Simulation summary

Compound; Symmetry; Case; Method; Remark; Result
ordered PbS0.25Se0.25Te0.5; Pmm2, no. 25; under biaxial strain of -0.8% in the (001) plane; GFN1-xTB (tight binding); -; average volume per atom 27.0 Å³ per atom
zinc-blende AgI; -; under biaxial strain of +1.5% in the (001) plane; GFN1-xTB (tight binding); -; "strain energy 1.514 meV atom⁻¹; average in-plane normal stress (+ tensile, − compressive) 0.456 GPa"
Cu4PAs; P4mm; -; DFT (PBEsol); -; N(E) within ~0.2 eV of E_F 0.324 states/eV per atom
L11 PtCu; R-3m; -1% biaxial strain in the (0001) plane; DFT (PBEsol); doubtful; N(E) within ~0.2 eV of E_F 0.407 states/eV per atom